[r2SCAN+U with the gap of HSE06, with independent particles] orthorhombic CrVO₄ (#63), gap: HSE06, wavelength: 193, period: 100, width: 30, height: 240: n (film, λ = 193 nm) = 2.52, k (film, λ = 193 nm) = 1.44
[r2SCAN] GaAl2C (P63/mmc): density ρ = 4.22 g/cm3, formation energy with respect to competing phases = 80 meV per atom, cohesive energy of the solid = 4.46 eV atom⁻¹, density of states at the Fermi level = 0.15 per eV per atom